Simulation summary

the reaction Al(C2H5)3* → Al(C2H5)2* + C2H5* on Al/Ni-terminated NiAl(110) precovered with 6.4 CO per nm², 0.94 nm² cell by optB88-vdW//rev-vdW-DF2 (remark: the same calculation in rev-vdW-DF2 missed its lab check on clean surfaces' barriers; the saddle has no imaginary mode on a rigid slab; it binds differently on the clean surface) → energy of the transition state less that on the clean surface, both relative to the gas 0.39 eV
RuO4* → RuO3* + O* on Ru(0001) precovered with 11.8 H/nm², 1.02 nm² surface supercell by optB88-vdW//rev-vdW-DF2 (remark: the same calculation in rev-vdW-DF2 missed its lab check on clean surfaces' barriers; the clean surface's value is doubtful) → energy of the transition state less that on the clean surface, both relative to the gas 1.34 eV
step BH3* + F* → BH2* + HF* on Mo(110) with a preadsorbed F coverage of 10.7 nm⁻², 1.12 nm² surface supercell by r2SCAN+rVV10//rev-vdW-DF2 (remark: the same calculation in rev-vdW-DF2 missed its lab check on clean surfaces' barriers; the layer has a lower arrangement that the search missed; the layer rearranges into a higher form than its reference, and a lower one may exist) → energy of the transition state less that on the clean surface, both relative to the gas 0.53 eV
elementary step Si2Cl6* → SiCl2SiCl3* + Cl* on NiSi(111) (Ni/Si termination, Si precoverage 2.6 nm⁻²), 1.16 nm² surface supercell by rev-vdW-DF2 (remark: this method missed its lab check on clean surfaces' barriers; it binds differently on the clean surface) → energy of the transition state less that on the clean surface, both relative to the gas -0.01 eV
the reaction H2* → 2 H* on Ir(111) precovered with 1.2 (MeCp) per nm², 1.61 nm² cell by rev-vdW-DF2 (remark: this method missed its lab check on clean surfaces' barriers; a stray imaginary mode, so a lower structure may lie near; the saddle is mainly another motion than the bond's breaking; the clean surface's cell may differ in width; the clean surface's value is doubtful) → energy of the transition state less that on the clean surface, both relative to the gas 0.04 eV
dissociation of adsorbed Al(C2H5)3 into adsorbed Al(C2H5)2 and C2H5 on Cl-precovered, Al-terminated θ-CuAl2(001) (8.2 Cl/nm²), 1.46 nm² surface supercell by rev-vdW-DF2 (remark: this method missed its lab check on clean surfaces' barriers; the surface itself rearranges; it binds differently on the clean surface) → energy of the transition state less that on the clean surface, both relative to the gas 0.90 eV
reaction Al(N(CH3)3)* → Al* + N(CH3)3* on Rh(111) precovered with 9.9 AlCl per nm², 1.01 nm² surface supercell by optB88-vdW//rev-vdW-DF2 (remark: the same calculation in rev-vdW-DF2 missed its lab check on clean surfaces' barriers; the saddle has no imaginary mode on a rigid slab; the surface itself rearranges; the layer rearranges into a higher form than its reference, and a lower one may exist; it binds differently on the clean surface) → energy of the transition state less that on the clean surface, both relative to the gas 1.58 eV
reaction TiBr4* → TiBr3* + Br* on Si-terminated C54-TiSi2(111) precovered with 8.8 Br per nm², 1.36 nm² surface supercell by optB88-vdW//rev-vdW-DF2 (remark: the same calculation in rev-vdW-DF2 missed its lab check on clean surfaces' barriers; the layer has a lower arrangement that the search missed; the barrier may be too high, as the path starts above the reactants' lowest state; the surface itself rearranges; the layer rearranges into a higher form than its reference, and a lower one may exist; the search may have missed a lower arrangement of the layer; may include a further rebuilding of the surface; the layer is metastable; DFT didn't follow the whole path; it binds differently on the clean surface) → energy of the transition state less that on the clean surface, both relative to the gas 2.91 eV
the reaction SiH4* → SiH3* + H* on Si-terminated CoSi2(111) precovered with 3.6 CO per nm², 1.12 nm² cell by r2SCAN+rVV10//rev-vdW-DF2 (remark: the same calculation in rev-vdW-DF2 missed its lab check on clean surfaces' barriers; the clean surface's value is doubtful) → energy of the transition state less that on the clean surface, both relative to the gas 0.90 eV
the reaction Co(CH2CHCH2)(CO)3* → Co(CH2CHCH2)(CO)2* + CO* on Co/Si-terminated CoSi(100) precovered with 3.8 CO per nm², 1.56 nm² cell by RPBE//rev-vdW-DF2 (remark: the barrier may be too high, as the path starts above the reactants' lowest state; an earlier saddle may be higher; the clean surface's value is doubtful; the clean surface's cell may differ in width) → energy of the transition state less that on the clean surface, both relative to the gas 0.28 eV
reaction Al(CH3)2Cl* → Al(CH3)Cl* + CH3* on Al/Co-terminated CoAl(110) precovered with 1.9 (EtCp) per nm², 1.6 nm² surface supercell by optB88-vdW//rev-vdW-DF2 (remark: the same calculation in rev-vdW-DF2 missed its lab check on clean surfaces' barriers; the clean surface's value is doubtful; the clean surface's cell may differ in width) → energy of the transition state less that on the clean surface, both relative to the gas 0.06 eV
the reaction Si2H6* → SiH3SiH2* + H* on Si-terminated tetragonal MoSi2(112) precovered with 4.0 N(CH3)2 per nm², 1.24 nm² cell by RPBE//rev-vdW-DF2 (remark: the barrier may be too high, as the path starts above the reactants' lowest state; the saddle is mainly another motion than the bond's breaking; it binds differently on the clean surface) → energy of the transition state less that on the clean surface, both relative to the gas 1.56 eV